Computed values

Q: What does DFT (r2SCAN) give for a Zn atom (bonded to 4 O; 3.72 Å from the defect) at an O vacancy (charge 0; the missing O was bonded to 2 In and 2 Zn; nearest metals Zn at 1.6 Å, Zn at 1.8 Å, In at 1.9 Å, In at 2.8 Å and Zn at 2.9 Å) in amorphous In-Zn oxide (In:Zn = 1:3) (remark: such values missed their lab check; a learned potential made the glass)?
A: The ⁶⁷Zn quadrupole coupling C_Q (eQV_zz/h) is -18.8 MHz and the η_Q is 0.39.

Task: estimate the DFT (r2SCAN) result for a Zn atom (bonded to 4 O at 1.85 to 2.12 Å) in a-InGaZnO4 at a low density of 5.53 g/cm³ (quenched sample no. 4, free of defects) (remark: such values missed their lab check; a learned potential made the glass).
Answer: ⁶⁷Zn quadrupole coupling C_Q (eQV_zz/h) 29.4 MHz and η_Q 0.69

Q: What does r2SCAN with semicore states give for a Zn atom (bonded to 4 O at 1.97 to 2.04 Å) in a-InGaZnO (In:Ga:Zn = 2:1:1) (quenched sample no. 3, free of defects) (remark: such values missed their lab check; a learned potential made the glass)?
A: The ⁶⁷Zn quadrupole coupling C_Q (eQV_zz/h) is 18.8 MHz.

Q: What does DFT (r2SCAN) give for a Zn atom (neighbours O at 1.90, 1.98, 2.02 and 2.06 Å; nearest metal Zn at 3.05 Å; 2.55 Å from the defect) at interstitial H (charge +1; as a hydroxyl; nearest metals Zn at 2.5 Å, Zn at 2.6 Å, In at 2.8 Å, Zn at 2.8 Å and Zn at 2.9 Å) in amorphous In-Ga-Zn oxide (In:Ga:Zn = 1:1:2) (remark: such values missed their lab check; a learned potential made the glass; the sign means little, as η is near 1)?
A: The ⁶⁷Zn quadrupole coupling C_Q (eQV_zz/h) is 15.7 MHz and the η_Q is 0.91.

Q: What does DFT (r2SCAN) give for a Zn atom (bonded to 5 O; 3.76 Å from the defect) at an O vacancy holding one H (charge +1; as H on metal; the missing O was bonded to 2 Ga and 1 Zn; nearest metals Zn at 1.9 Å, Ga at 1.9 Å, Ga at 1.9 Å, Ga at 3.2 Å and Ga at 3.4 Å) in a-InGaZnO (In:Ga:Zn = 1:1:4) (remark: such values missed their lab check; a learned potential made the glass)?
A: The ⁶⁷Zn quadrupole coupling C_Q (eQV_zz/h) is 14.8 MHz and the η_Q is 0.32.

Q: What does DFT (r2SCAN) give for a Zn atom (bonded to 4 O; 3.82 Å from the defect) at an O vacancy (charge +2; the missing O was bonded to 3 In and 1 Zn; nearest metals Zn at 1.9 Å, In at 2.3 Å, In at 2.4 Å, In at 2.6 Å and In at 3.4 Å) in a-InGaZnO (In:Ga:Zn = 3:1:2) (remark: such values missed their lab check; a learned potential made the glass; includes a lasting rearrangement of the glass)?
A: The ⁶⁷Zn quadrupole coupling C_Q (eQV_zz/h) is 34.8 MHz and the η_Q is 0.24.

Task: estimate the LAK on r2SCAN geometries result for a Zn atom (bonded to 4 O; 3.37 Å from the defect) at interstitial H (charge -1; as H on metal; nearest metals Zn at 1.6 Å, In at 2.1 Å, Zn at 2.6 Å, Zn at 3.2 Å and Zn at 3.2 Å) in amorphous In-Zn-O with In:Zn = 1:5 (remark: such values missed their lab check; a learned potential made the glass; usually not the lowest form at this charge).
Answer: ⁶⁷Zn quadrupole coupling C_Q (eQV_zz/h) -16.7 MHz

Task: estimate the HSE06 on r2SCAN geometries result for a Zn atom (bonded to 4 O; 3.81 Å from the defect) at an O vacancy holding one H (charge +1; as H on metal; the missing O was bonded to 1 Ga and 3 Zn; nearest metals Zn at 1.5 Å, Zn at 2.1 Å, Zn at 2.1 Å, Ga at 2.4 Å and Zn at 3.4 Å) in amorphous Ga-Zn-O with Ga:Zn = 1:5 (remark: such values missed their lab check; a learned potential made the glass).
Answer: ⁶⁷Zn quadrupole coupling C_Q (eQV_zz/h) 24.4 MHz